First-principles data

When Co_Ti (q = 0) (site 2 of 3) in Co₇Nb₃Ti₃ [R3m, #160] (relative to the pure elements, supercell of 52 atoms) is calculated with r2SCAN+rVV10 (remark: doubtful: it includes the strain energy of another functional's geometry), the E_form is 0.6 eV. When the (010) facet of Sn₂In₂Sr₃ [Immm, #71] (9.8-Å-thick slab) is calculated with DFT (r2SCAN), the specific surface energy is 0.8 J m-2.